DFT results

According to r²SCAN+rVV10, the reaction MoCl5 → MoCl4* + Cl* (dissociative adsorption) on bare TiN(100) facet (cell cross-section 1.16 nm² parallel to the surface) (remark: its electronic state is in doubt) has a Mo-Cl distance at the transition state (a bond that the reaction breaks) of 3.46 Å and a lower bound on the transition state's imaginary frequency of 64 cm-1.

At the r²SCAN+rVV10 level, the etch step *MoOCl + *Cl → MoOCl2(g) (the Mo is an adatom, and takes Cl from the terrace) on Mo(110) with its terrace covered by 5.4 Cl per nm² (simulation cell with a 1.12 nm² cross-section parallel to the surface) shows a Mo-Cl distance at the transition state (a bond that the reaction forms) of 2.87 Å, a Mo-Cl distance at the transition state (a bond that the reaction breaks, shortest of 3) of 2.51 Å, a Mo-Cl distance at the transition state (a bond that the reaction breaks, longest of 3) of 3.90 Å and a lower bound on the transition state's imaginary frequency of 117 cm-1.

According to r²SCAN+rVV10, the reaction MoO2Cl2 → MoO2Cl* + Cl* (dissociative adsorption) on clean Pt(111) (cell cross-section 1.07 nm² parallel to the surface) (remark: its electronic state is in doubt; the saddle covers only a later part of the step; the saddle may be that of another motion) has a Mo-Cl distance at the transition state (a bond that the reaction breaks) of 3.26 Å and a lower bound on the transition state's imaginary frequency of 63 cm-1.

At the r²SCAN+rVV10 level, the reaction MoCl5 → MoCl4* + Cl* on bare (100) face of TiC (cell footprint 1.21 nm²) shows a Mo-Cl distance at the transition state (a bond that the reaction breaks) of 3.36 Å, a lower bound on the transition state's imaginary frequency of 96 cm-1 and a zero-point correction to the transition-state energy (relative to the separated reactants) of 0.03 eV.